First-principles data

- LaFeAl₂O₆ (space group P4/mmm, no. 123): PBE largest local magnetic moment (spin contribution) 3.810 μ_B
- tetragonal ZrOS (space group P4/nmm), +2% uniaxial strain along [110]: MACE-MPA-0 (machine-learned potential) strain-induced change in total energy 3.175 meV atom⁻¹, uniaxial stress (+ tensile, − compressive) 3.570 GPa
- Co₂NBr (space group P3m1, no. 156): PET-OMat-S (machine-learned potential) (remark: without LO-TO splitting) highest phonon wavenumber at q = 0 (without LO–TO splitting) 567 1/cm
- Cd6SSe4Te (space group P3m1): HSE03 computed minimum vertical band gap 0.598 eV